First-principles data

clean Si(100)-p(2×2) surface with asymmetric dimers, surface Si atom (bonded to 3 Si, and to Cl of the adsorbate; 0.3 Å below the adsorbate-free surface's top heavy atom) beside the adsorbed product of the step SiMe3Cl → SiMe3* + Cl*, areal coverage of 0.85 per square nanometer by PBEsol ΔSCF on r2SCAN+rVV10 geometries (remark: its lab check passed, but had no case like this; the product may have lower forms) → Si 2p3/2 core-level binding energy (CLBE, from the surface's pre-adsorption vacuum level, aligned to one measured peak) 105.08 eV, Si 2p3/2 chemical shift referenced to the substrate's own Si 2p3/2 line 0.74 eV
dehydrated amorphous SiO₂ surface exposing strained silicon atoms and bearing 1.4 free OH groups per square nanometer, surface Si atom (bonded to 3 O, and to O of the adsorbate; 1.5 Å below the adsorbate-free surface's top heavy atom) beside reacted Si(OEt)4 (split into C6H15O3Si (on O) and C2H5O (on Si)), areal coverage of 0.69 per square nanometer by HSE06 ΔSCF on r2SCAN+rVV10 geometries (remark: its lab check passed, but had no case like this; one small patch, and a learned potential made the glass; the surface is metastable, as it has a lower form; other products may be lower) → Si 2p3/2 core-level binding energy (CLBE, from the surface's pre-adsorption vacuum level, aligned to one measured peak) 109.10 eV, Si 2p3/2 chemical shift referenced to the substrate's own Si 2p3/2 line 0.24 eV